First-principles data

Crystal	System	Theory	Remark	Ruthenium 3d5/2 electron binding energy below the Fermi level after calibration against a single experimental peak [eV]	XPS chemical shift of Ru 3d5/2 from the substrate component [eV]
bare Ru(0001)	surface Ru atom (bonded to 9 Ru, and to C and O of the adsorbate; 0.1 Å above the adsorbate-free surface's top heavy atom) beside intact adsorbed MeCHO, coverage 0.99 per nm²	RPBE ΔSCF on r2SCAN+rVV10 geometries	at best metastable, as a reacted form is lower	279.80	-0.20